Task: estimate the DFT-r2SCAN result for Pd3Sn2S2 [I213].
Answer: electrons per atom (filled shells, S 3p) 4.5 and band centre from the Fermi level (filled shells, S 3p) -4.08 eV

Q: What does DFT-r2SCAN give for NPdTiZr2 [P4/mmm]?
A: The electrons per atom (filled shells, N 2p) is 4.1 and the band centre from the Fermi level (filled shells, N 2p) is -5.14 eV.

Task: estimate the r2SCAN+rVV10 result for AsIrLa4S2 [P2/m].
Answer: electrons per atom (filled shells, La 5d) 2.0, band centre from the Fermi level (filled shells, La 5d) -3.04 eV, electrons per atom (filled shells, La 4f) 0.2, band centre from the Fermi level (filled shells, La 4f) -2.46 eV, electrons per atom (filled shells, Ir 5d) 8.0 and band centre from the Fermi level (filled shells, Ir 5d) -2.67 eV

Task: estimate the r2SCAN+rVV10 result for PbS4Sn3 [Pm].
Answer: electrons per atom (filled shells, S 3p) 4.6 and band centre from the valence band top (filled shells, S 3p) -3.20 eV

Q: What does DFT-r2SCAN give for Al12Ba2Cu7 [P-6]?
A: The electrons per atom (filled shells, Ba 5p) is 5.9, the band centre from the Fermi level (filled shells, Ba 5p) is -13.15 eV, the electrons per atom (filled shells, Cu 3d) is 9.7, the band centre from the Fermi level (filled shells, Cu 3d) is -3.83 eV, the electrons per atom (filled shells, Al 3p) is 2.4 and the band centre from the Fermi level (filled shells, Al 3p) is -3.49 eV.

Task: estimate the DFT-r2SCAN result for BaGaRh2Sn [I4mm].
Answer: electrons per atom (filled shells, Ba 5p) 5.9, band centre from the Fermi level (filled shells, Ba 5p) -13.47 eV, electrons per atom (filled shells, Rh 4d) 8.5, band centre from the Fermi level (filled shells, Rh 4d) -2.29 eV, electrons per atom (filled shells, Ga 4s) 1.3 and band centre from the Fermi level (filled shells, Ga 4s) -6.36 eV

Task: estimate the DFT-r2SCAN result for ordered Ba0.75Ca0.25 [Fm-3m].
Answer: electrons per atom (filled shells, Ba 5p) 6.0 and band centre from the Fermi level (filled shells, Ba 5p) -14.59 eV

Task: estimate the DFT-r2SCAN result for AuCu2Zn5 [Fmmm].
Answer: electrons per atom (filled shells, Cu 3d) 9.8, band centre from the Fermi level (filled shells, Cu 3d) -3.46 eV, electrons per atom (filled shells, Au 5d) 9.8, band centre from the Fermi level (filled shells, Au 5d) -5.57 eV, electrons per atom (filled shells, Zn 3d) 10 and band centre from the Fermi level (filled shells, Zn 3d) -7.98 eV

Task: estimate the DFT-r2SCAN result for La5Co2Sn [I4/mcm].
Answer: electrons per atom (filled shells, La 5d) 2.3, band centre from the Fermi level (filled shells, La 5d) -1.59 eV, electrons per atom (filled shells, La 4f) 0.2, band centre from the Fermi level (filled shells, La 4f) -1.10 eV, electrons per atom (filled shells, Co 3d) 7.8 and band centre from the Fermi level (filled shells, Co 3d) -1.70 eV

Task: estimate the r2SCAN+rVV10 result for C12H11ClFeO [P21].
Answer: electrons per atom (filled shells, O 2p) 4.6, band centre from the valence band top (filled shells, O 2p) -4.12 eV, electrons per atom (filled shells, Cl 3p) 5.1 and band centre from the valence band top (filled shells, Cl 3p) -3.50 eV

Q: What does r2SCAN+U give for Cr2TiO5 [C2/c]?
A: The electrons per atom (filled shells, Cr 3d) is 4.1, the band centre from the valence band top (filled shells, Cr 3d) is -2.56 eV, the electrons per atom (filled shells, Ti 3d) is 1.9, the band centre from the valence band top (filled shells, Ti 3d) is -4.45 eV, the electrons per atom (filled shells, O 2p) is 5.0 and the band centre from the valence band top (filled shells, O 2p) is -3.84 eV.

Q: What does DFT-r2SCAN give for COZr2 [R-3m]?
A: The electrons per atom (filled shells, Zr 4d) is 2.7, the band centre from the Fermi level (filled shells, Zr 4d) is -3.95 eV, the electrons per atom (filled shells, C 2p) is 3.3, the band centre from the Fermi level (filled shells, C 2p) is -3.90 eV, the electrons per atom (filled shells, O 2p) is 5.0 and the band centre from the Fermi level (filled shells, O 2p) is -6.67 eV.